DFT results

Crystal  Symmetry  Method  Result
EuO₂H₂Cl  P2₁/m, monoclinic  r2SCAN  magnetization M 1.00 μB per atom
FrAl₂F₇ (francium aluminum fluoride)  P2/m, monoclinic  r2SCAN  number of electrons in occupied 3p states per Al atom 0.5; VBM-referenced center of mass of the occupied Al 3p partial DOS -3.80 eV; number of electrons in occupied 2p states per F atom 5.7; VBM-referenced center of mass of the occupied F 2p partial DOS -2.21 eV
Y₂MgF₈ (yttrium magnesium fluoride)  C2/m, monoclinic  r2SCAN  conduction-band effective mass 0.83 mₑ
Ca₂GaBi₂ intermetallic  Cmc2₁, orthorhombic  r2SCAN+rVV10  absorption cross section per unit volume of a small sphere in water from 400 to 700 nm 10 μm²/μm³; absorption cross section per unit volume of a small sphere in water from 700 to 1350 nm 4.1 μm²/μm³